DFT results

rhombohedral Al₂In₃P₅ (space group R3m), +1.2% (0001) biaxial strain; PBE; electron effective mass 0.10 m_e
ZnO, two-dimensional crystal, biaxially strained in plane by +0.75%; HSE06@PBE; calculated band gap 2.45 eV
hexagonal CdNiCs₆O₂ (space group P-6m2); PBEsol (remark: doubtful: it includes the strain energy of another functional's geometry); formation energy -0.31 eV/atom
Pb3Zr2TiO9 (space group Pm); optB86b-vdW (remark: doubtful: it includes the strain energy of another functional's geometry); formation energy -2.66 eV/atom